Computed values

Compound  Space group  Case  Method  Result
Ag3AuC4N4S4  Pm  -  DFT (r2SCAN)  highest zone-centre vibration of the computed cell 2188 cm⁻¹
orthorhombic CsBrF2  #58  at 6 GPa  r²SCAN+D4  volume 20 Å³ per atom